First-principles data

Within r²SCAN+rVV10, the (0001) surface of FrLuO2 (R-3m) (remark: may be polar) is found to have a surface energy of 1.86 J/m^2. Sr2CaFeSi4O12 (C2) was studied in hybrid DFT (HSE06), where its calculated VBM–CBM gap equals 4.02 eV. Within the study of a defect (r²SCAN+rVV10, against HSE06's band edges), interstitial H in CuHg2Be2GaTe6 (P2221) is found to have an E<sub>f</sub>(defect) at E<sub>F</sub> = (E<sub>V</sub> + E<sub>C</sub>)/2 for the most favorable chemical potentials of 1.88 eV. Within DFT (r2SCAN), Lu2Ac3Al3O12 (Ia-3d) is found to have a formation energy from the elements of -3.61 eV/atom. 9R-SiC (R3m) was studied in r²SCAN, without spin-orbit coupling, over all directions, where its average electron effective mass equals 0.37 m0. Experimentally, SiC (α, wurtzite, P63mc) has an electron mass of 0.6 m_e. Within DFT (PBEsol), VNi<sub>2</sub>Be (P6<sub>3</sub>/mmc) is found to have a G-modulus of 67 GPa and a Young's modulus of 182 GPa. The (105) surface of LuTi2N2 (Immm) was studied in DFT (r2SCAN), where its work function equals 2.95 eV. NaY<sub>8</sub>Mn<sub>7</sub>O<sub>24</sub> (P-1) was studied in r²SCAN+U, where its maximum local magnetic moment equals 3.35 μ_B, its μ<sub>0M</sub> equals 0.67 T, its abs((N_↑ − N_↓)/(N_↑ + N_↓)) at E<sub>F</sub> equals 100 % and its E(lowest non-FM order) − E(FM) equals 15.3 meV per magnetic atom. Within DFT (r2SCAN), Rb<sub>2</sub>BaAu<sub>4</sub> (Immm) is found to have a K<sub>0</sub> of 22 GPa. ZnPo (P6<sub>3</sub>mc) was studied in r²SCAN+rVV10, where its crystallographic density D<sub>x</sub> equals 7.33 g/cm3, its E<sub>hull</sub> (compound itself excluded from the hull) equals 7 meV/atom and its E<sub>coh</sub> per atom equals 2.32 eV/atom. When ZnPo (sphalerite, F-43m) is measured, the density is 7.2 g/cm³. A (101)-oriented surface of Sr<sub>2</sub>NiSi<sub>2</sub> (C2/m) (treated as non-magnetic) was studied in DFT (r2SCAN), where its work function equals 2.98 eV. ZnGa<sub>2</sub>Se<sub>2</sub>S<sub>2</sub> (P-42m) was studied in r²SCAN+rVV10, where its K<sub>0</sub> equals 53 GPa. Within DFT (r2SCAN), a (0001)-oriented surface of NaTi<sub>9</sub>Ta<sub>4</sub>NS<sub>25</sub> (P3) is found to have a surface energy of 0.06 J/m^2. Rb2Ti6O13 (C2/m) was studied in DFT (r2SCAN), where its K<sub>0</sub> equals 130 GPa. Within r²SCAN+rVV10, the (100) surface of rock-salt YS (Fm-3m) is found to have a work function of 2.32 eV. Hf<sub>3</sub>TaNi<sub>4</sub>GaSn<sub>3</sub> (P-42m) was studied in DFT (r2SCAN), where its calculated VBM–CBM gap equals 0.61 eV. La<sub>4</sub>Ni<sub>13</sub> (R-3m) was studied in DFT (r2SCAN) (remark: the magnetic order is undecided), where its total magnetic moment per atom equals 0.00 Bohr magnetons per atom. Within DFT (r2SCAN), RuO<sub>4</sub> (I-43m) is found to have a total magnetic moment per atom of 0.00 Bohr magnetons per atom. Within PBEsol, with faces that a learned potential relaxed and DFT didn't, A15 Ta<sub>3</sub>Sn is found to have a formation energy of a 5 nm nanoparticle from MLIP-relaxed slabs (no DFT relaxation) of 0.252 eV/atom. Within hybrid DFT (HSE06), Ga<sub>7</sub>P<sub>7</sub>H<sub>3</sub>Cl<sub>3</sub> (C2/m) is found to have a calculated direct gap E<sub>g</sub>^dir of 2.67 eV and a calculated SOC-corrected band gap of 2.50 eV. Na<sub>15</sub>Mg<sub>4</sub>Al<sub>7</sub>Sn<sub>4</sub>O<sub>30</sub> (P1) was studied in DFT (r2SCAN), where its formation energy from the elements equals -2.37 eV/atom. the monoclinic MgFeSi2N4(10-1) surface (P21, #4) (slab: large) was studied in the study of adsorption in HSE06+D4 (starting from r²SCAN's structures), where its CO adsorption energy (HSE06+D4) equals -0.84 eV. AgCuAl<sub>2</sub>O<sub>4</sub> (C2/c) was studied in r²SCAN+rVV10, where its mean atomic volume equals 10.3 Å³/atom. Within DFT (r2SCAN), RuSO<sub>4</sub> (Cmcm) is found to have a mean atomic volume of 11.3 Å³/atom. CuBe<sub>4</sub>AlO<sub>6</sub> (P6<sub>3</sub>/mmc) was studied in r²SCAN+U, where its total magnetic moment per atom equals 0.00 Bohr magnetons per atom. Within HSE06 with spin-orbit coupling, CuHgAlSe<sub>3</sub> (C222<sub>1</sub>) is found to have a calculated VBM–CBM gap of 1.17 eV. Within r²SCAN+rVV10, 2H-MoS<sub>2</sub> is found to have a K<sub>0</sub> of 58 GPa. When it is measured, the bulk modulus is 53.4 GPa. A neutral O vacancy in Lu3HfV4O12 (P21/m) (O-rich) was studied in DFT (r2SCAN), where its E<sub>f</sub> equals 5.92 eV. monoclinic Mg2RuCl6 (C2/m, #12) was studied in G₀W₀@r²SCAN (with r²SCAN's spin-orbit coupling added), where its calculated smallest direct gap from G0W0 with spin-orbit coupling equals 4.14 eV and its calculated direct QP gap minus fundamental QP gap (G_0W_0, SOC included) equals 0.00 eV. Within r²SCAN0, Ba<sub>26</sub>TmO<sub>26</sub>N (Fm-3m) is found to have a crystallographic density D<sub>x</sub> of 6.19 g/cm3 and an E<sub>hull</sub> (compound itself excluded from the hull) of 25 meV/atom. Within DFT (r2SCAN), Zr<sub>2</sub>AlGe<sub>2</sub>Sb (Cmcm) is found to have a mean atomic volume of 19.8 Å³/atom. langasite-type Sr<sub>3</sub>Ga<sub>2</sub>Ge<sub>4</sub>O<sub>14</sub> was studied in DFT (r2SCAN), where its crystallographic density D<sub>x</sub> equals 5.10 g/cm3, its E<sub>hull</sub> (compound itself excluded from the hull) equals 0 meV/atom and its E<sub>coh</sub> per atom equals 5.23 eV/atom.